Simulation summary

Formula, Symmetry, Case, Method, Remark, Result
Cd2MgSe3, "Cm, no. 8", "P dopant on a Se site (site 2 of 6), 1 in 12", mBEEF, "doubtful: the moment doesn't fit the electron count, so bands are partly filled on this k-mesh", calculated widest DOS gap near the Fermi level E_F 1.482 eV; calculated HOMO-LUMO energy gap ΔE_HL 0.000 eV
InY4Zn3, "R-3m, no. 166", "Al dopant on an In site, 1 in 4", r2SCAN+SOC, doubtful: it includes the strain energy of another functional's geometry, ΔE_sub 0.32 eV
AlCl6Cs2Rb, "Fm-3m, no. 225", "neutral Cl interstitial, 30-atom cell, from the pure elements", N12, doubtful: it includes the strain energy of another functional's geometry, formation enthalpy 0.95 eV
Ag4AlGa, "Pmc2_1, no. 26", -, MS-B86bl, doubtful: it includes the strain energy of another functional's geometry, formation energy -0.09 eV/atom
rock-salt scandium(III) nitride, "Fm-3m, no. 225", "neutral missing N atom, 32-atom cell, Sc-rich", DFT (PBEsol), -, formation enthalpy -0.62 eV
InRhRuTi, "F-43m, no. 216", -, DFT (PBEsol), -, formation energy -0.57 eV/atom
Ba2MnOS5U, "I4mm, no. 107", -, PBEsol+SOC, doubtful: the cell and its end members may not have kept one structure, enthalpy of mixing ΔH_mix from the Fm-3m end members Ba2UMnO6 and Ba2UMnS6 -6.085 meV/atom
MgPtIn4, I4/mcm, -, AM05, -, density of states within about 0.4 eV of the Fermi energy 0.380 states/eV per atom
BGaNP(11-20) surface, "P3m1, no. 156", 4.8 Å film, r2SCAN+D4, -, ionization potential (IP) 5.59 eV
IrNb, "P4/mmm, no. 123", "Sn dopant on an Ir site, 1 in 16", DFT (r2SCAN), -, density of states within about 0.4 eV of the Fermi energy 0.701 states/eV per atom
AuSb(110) surface, "Fm-3m, no. 225", 6.0 Å film, DFT (PBEsol), -, density of states within about 0.2 eV of the Fermi energy 0.550 states/eV per atom
GaN4ScY2, "C2/m, no. 12", "neutral antisite Sc on the Ga sublattice, 32-atom cell", DFT (r2SCAN), -, mean radial displacement of the defect's first coordination shell (positive outward) 0.008 Å; maximum host-atom displacement Δr_max 0.182 Å